First-principles data

## B2 RuV (space group #221)
r2SCAN+SOC results
average DOS within approximately ±0.4 eV of the Fermi level: 1.564 states/eV per atom

## GaNi3Pt4 (space group #12)
HSE06 results
average DOS within approximately ±0.4 eV of the Fermi level: 0.284 states/eV per atom
spin polarization around the Fermi energy: -25.80 %
maximum local spin moment: 1.323 μ_B

## Ni7Mo (space group #225)
PBEsol results
average DOS within approximately ±0.4 eV of the Fermi level: 1.390 states/eV per atom
spin polarization around the Fermi energy: -19.45 %
maximum local spin moment: 0.687 μ_B

## alpha-YC2
r2SCAN+SOC results
average DOS within approximately ±0.4 eV of the Fermi level: 0.250 states/eV per atom

## ZnPt2ScSr (space group #119)
HSEsol results
average DOS within approximately ±0.4 eV of the Fermi level: 0.433 states/eV per atom

## AlGaInCoIr2Ti3 (space group #6)
MS-PBEl results
average DOS within approximately ±0.4 eV of the Fermi level: 0.480 states/eV per atom
spin polarization around the Fermi energy: 9.49 %
maximum local spin moment: 0.560 μ_B

## W3O8 (space group #13), Mo_W center (site 1 of 2), 1-in-12 replacement
vdW-DF-cx results
average DOS within approximately ±0.4 eV of the Fermi level: 0.340 states/eV per atom
spin polarization around the Fermi energy: -11.89 %
M_tot per cell: 0.963 μ_B
maximum local spin moment: 1.706 μ_B

## Ga2Co21B6 (space group #225), Ir_Co center (next to 2 B), 1-in-21 replacement
LDA results
average DOS within approximately ±0.4 eV of the Fermi level: 1.318 states/eV per atom
spin polarization around the Fermi energy: -13.08 %
maximum local spin moment: 0.947 μ_B

## SnCr12Si3 (space group #202)
LDA results
average DOS within approximately ±0.4 eV of the Fermi level: 0.725 states/eV per atom

## Zn4AuHf (space group #191)
MS-PBEl results
average DOS within approximately ±0.4 eV of the Fermi level: 0.348 states/eV per atom

## Hf4S3Se4Te (space group #156)
r2SCAN+SOC results
average DOS within approximately ±0.4 eV of the Fermi level: 0.185 states/eV per atom

## IrCs2Cl4IBr (space group #107)
r2SCAN results
average DOS within approximately ±0.4 eV of the Fermi level: 0.578 states/eV per atom
spin polarization around the Fermi energy: -48.57 %
maximum local spin moment: 0.580 μ_B
enthalpy of mixing ΔH_mix from the I4/mmm end members Cs2IrCl4Br2 and Cs2IrCl4I2: 2.265 meV/atom

## MoTiN (space group #129), W_Mo center, 1-in-8 replacement
LDA results
average DOS within approximately ±0.4 eV of the Fermi level: 0.581 states/eV per atom

## Au2CaSi2 (space group #139), neutral V_Ca center, 25-atom host supercell
r2SCAN results
average DOS within approximately ±0.4 eV of the Fermi level: 0.339 states/eV per atom

## Heusler InCo2Fe (space group #225)
OFR2 results
average DOS within approximately ±0.4 eV of the Fermi level: 0.569 states/eV per atom
spin polarization around the Fermi energy: -21.85 %
maximum local spin moment: 2.862 μ_B

## L12 Ni3Pt (space group #221), Nb_Pt center, 1-in-8 replacement
r2SCAN+rVV10 results
average DOS within approximately ±0.4 eV of the Fermi level: 1.116 states/eV per atom
spin polarization around the Fermi energy: -61.10 %
M_tot per cell: 17.95 μ_B
maximum local spin moment: 0.808 μ_B